Crystal, Space group, Case, Theory, Result
orthorhombic BiSnAg₂Te₄, Imma, Imma order with 62% unlike pairs, DFT (r2SCAN), crystal density 7.565 g/cm3; mean NN distance 3.043 Å; a-axis lattice constant 8.696 Å; lattice parameter b 12.31 Å; lattice parameter c 8.642 Å
monoclinic Sn₂CuSb₃, Cm, -, DFT-PBEsol, crystal density 5.944 g/cm3; mean NN distance 2.653 Å; a-axis lattice constant 7.699 Å; lattice parameter b 13.35 Å; lattice parameter c 7.691 Å; angle β between the conventional lattice vectors a and c 109.6 degrees
rhombohedral Al₆InAs₃Sb₄, R3m, -, DFT (r2SCAN), crystal density 4.286 g/cm3; mean NN distance 2.572 Å; a-axis lattice constant 4.255 Å; lattice parameter c 73.28 Å; average distance from the Al site to its 4 nearest neighbors 2.597 Å
rhombohedral W₂Hf₃C₂N₃, R3m, -, DFT-PBEsol, crystal density 14.48 g/cm3; mean NN distance 2.204 Å; a-axis lattice constant 3.194 Å; lattice parameter c 37.74 Å; average distance from the W site to its 6 nearest neighbors 2.189 Å